DFT results

formula; system; functional; remark; result
a free-standing (112) film of 8 cation layers cut from tetragonal (P42/nmc) Hf0.5Zr0.5O2; indexed on a 3.6 × 3.6 × 5.2 Å cell, Hf and Zr in alternate planes, with 3 NH3 taken up on each face per 37 Å² cell; r²SCAN+rVV10; "not checked against measurements; it may have no barrier to the lower form; only metastable"; "surface energy (mean of both faces, relative to the crystal and free NH3 at 0 K) 0.5 J/m²; energy above the monoclinic bulk (space group P21/c), with NH3 referenced to the free molecule at 0 K 235.1 meV per cation; ΔE above the lowest-energy configuration found for the same film 93 meV per cation"
free-standing (010) slab of polar orthorhombic (Pca21) HfO2 with 6 cation layers; polar axis [001], HCl-covered surfaces (1 HCl/26 Å² each); one-shot HSE06 on r²SCAN+rVV10 orbitals and geometries; not checked against measurements; "surface energy (mean of both faces, relative to the crystal and free HCl at 0 K) 0.8 J/m²; energy above the monoclinic bulk (space group P21/c), with HCl referenced to the free molecule at 0 K 280.4 meV per cation; E(parent bulk) − E(monoclinic P21/c bulk) 71.9 meV per cation; adsorption energy per HCl relative to the bare film (negative if favorable) -1.926 eV"
freestanding ZrO2 membrane with (100) faces and 8 cation layers, derived from the tetragonal P42/nmc polymorph; indexing cell 3.6 Å × 3.6 Å × 5.2 Å, O-to-NH substitution density of 1 per 37 Å² per side; one-shot HSE06 on r²SCAN+rVV10 orbitals and geometries; "not checked against measurements; it may have no barrier to the lower form; only metastable"; "surface energy (mean of both faces, relative to the crystal and free NH3 and H2O at 0 K) 1.9 J/m²; excess energy over the bulk monoclinic (P21/c) polymorph and free NH3 and H2O molecules at 0 K 642.5 meV per cation"